Compound  Space group  System  Functional  Remark  Result
molybdenum cobalt silicide MoCoSi  F-43m, cubic  (110)-oriented surface, 9.7 Å thick film  LDA  -  magnetic moment per atom 0.0 μ_B/atom
lanthanum platinum palladium boride La2Pt2Pd4B  I4/mmm, tetragonal  -  PBEsol  -  density of states within about 0.4 eV of the Fermi energy 0.352 states/eV per atom
CaAgAsO4  I-4  (100) surface, 13.9 Å film  rMS-RPBEl  doubtful: it includes the strain energy of another functional's geometry  surface energy σ 0.4 J/m²
Fe-Pt-Cu compound FePtCu2  I-4m2, tetragonal  -  PBEsol  -  ΔEf -0.1 eV/atom
barium silver bismuth sulfide BaAgBiS3  P21/m, monoclinic  (001)-oriented surface, 8.8 Å thick film  optB88-vdW  -  computed band gap Eg 1.7 eV
lead(IV) oxide  Pnma, orthorhombic  point defect Co_{Pb}, on 1 of 8 sublattice sites  HSEsol  -  density of states within about 0.4 eV of the Fermi energy 0.011 states/eV per atom; total magnetization of the cell 1 Bohr magnetons; largest local spin magnetic moment μ_spin 0.906 Bohr magnetons
V-Ni compound VNi3  Pmmn, orthorhombic  -  PBEsol  -  bulk elastic modulus 242 GPa
α-germanium monoselenide  Pnma, orthorhombic  point defect Re_{Ge}, on 1 of 16 sublattice sites  HSE06  doubtful: the run may have ended in a false, metastable or unconverged electronic or spin state  computed E_gap (HOMO-LUMO) 0.000 eV
Rb2AsP2  Fmmm, orthorhombic  neutral point defect V_{As}, calculated in a cell of 30 atoms  HSE06  -  average displacement of first-nearest-neighbor atoms away from the defect site 0.229 Å; maximum host-atom displacement 0.255 Å
Nb-Mn-Co compound Nb3Mn2Co7  C2/m, monoclinic  point defect Rh_{Co} (6-fold site), on 1 of 21 sublattice sites  r2SCAN  -  length of lattice vector a 8.343 Å; b-axis length 4.816 Å; cell length c 8.330 Å; average nearest-neighbor distance at the 6-coordinate dopant site 2.422 Å; relative change in volume per atom 0.992 %
Ca-Zn-Pb compound Ca5ZnPb3  P63/mcm, hexagonal  -  r²SCAN+SOC  doubtful: it includes the strain energy of another functional's geometry  ΔEf -0.6 eV/atom
palladium indium oxide Pd2InO4  I41/a, tetragonal  neutral point defect V_{In}, calculated in a cell of 28 atoms  r²SCAN+SOC  -  density of states within about 0.4 eV of the Fermi energy 0.591 states/eV per atom